Calculated properties

- Sc-Mg-Pd-Au compound Sc5Mg2Pd2Au (P4/mbm, no. 127): r2SCAN meta-GGA Sc 3d PDOS per atom integrated over occupied states 1.9, centre of gravity of the occupied Sc 3d states with respect to the Fermi energy -1.71 eV, Pd 4d PDOS per atom integrated over occupied states 9.3, centre of gravity of the occupied Pd 4d states with respect to the Fermi energy -3.98 eV, Au 5d PDOS per atom integrated over occupied states 9.5, centre of gravity of the occupied Au 5d states with respect to the Fermi energy -5.41 eV
- C16H8N6 (P21/c, no. 14): r2SCAN+rVV10 C 2p PDOS per atom integrated over occupied states 2.7, mean energy of the filled carbon 2p states measured from the valence band edge -5.14 eV, H 1s PDOS per atom integrated over occupied states 0.7, mean energy of the filled hydrogen 1s states measured from the valence band edge -6.04 eV, N 2p PDOS per atom integrated over occupied states 3.2, mean energy of the filled nitrogen 2p states measured from the valence band edge -3.98 eV
- Mg6ZrS8 (Fm-3m): r2SCAN meta-GGA Zr 4d PDOS per atom integrated over occupied states 2.6, S 3p PDOS per atom integrated over occupied states 5.3, mean energy of the filled sulfur 3p states measured from the valence band edge -2.12 eV
- YTiTaO6 (yttrium titanium tantalum oxide) (P21/c, no. 14): r2SCAN meta-GGA O 2p PDOS per atom integrated over occupied states 4.9, mean energy of the filled oxygen 2p states measured from the valence band edge -2.10 eV